Calculated properties

Compound  Symmetry  Method  Volume per atom [Å³/atom]
KLiAg2Cl4 (potassium lithium silver chloride)  I222  r2SCAN+rVV10  23.1
SrPt2InGe (strontium platinum indium germanide)  P21/m  r2SCAN  21.4
La3Mg2Pd4  C2/m  r2SCAN  23.6
Y3Co4Si4  I-43m  r2SCAN  16.2
W-Cr compound W3Cr  Fm-3m  r2SCAN  14.9
Mg2Ni3Sn2  R3m  r2SCAN  16.0
Fe3V(PO4)4  Pm  r2SCAN+U  11.5
FrAgAu2S2 (francium silver gold sulfide)  C2/m  r2SCAN+rVV10  28.7
K-Na-Ca-Bi compound KNaCa2Bi2  P4mm  r2SCAN+rVV10  38.0
FeZrBr6 (iron zirconium bromide)  C2/c  r2SCAN+U+rVV10  29.4
Ni6RhGe (nickel rhodium germanide)  C2/m  r2SCAN  11.3
CaMgPdGe2 (calcium magnesium palladium germanide)  I-4m2  r2SCAN  19.5
La-Ni-Rh compound La2NiRh  Fm-3m  r2SCAN  22.5
HfZrIr2Sb2 (hafnium zirconium iridium antimonide)  Pm  r2SCAN  21.0
SrAuAs2 (strontium gold arsenide)  Cmcm  r2SCAN  23.6
K3Be2Cl8 (potassium beryllium chloride)  R-3m  r2SCAN+rVV10  24.6
C14H9Cu2N5S2  P-1  r2SCAN+rVV10  10.7
CuAsTe3  Cmc21  r2SCAN+rVV10  27.8
Sc2Pd5Si3 (scandium palladium silicide)  Cmc21  r2SCAN  15.6
Mn4Se3S2  C2/m  r2SCAN  19.8
Ba5Cu2In  I4/mcm  r2SCAN  40.1
Sc(SeH)Se  Pmn21  r2SCAN+rVV10  21.1
RhInSn2  Cmcm  r2SCAN  21.5
Mn3VS6 (manganese vanadium sulfide)  R3  r2SCAN  17.8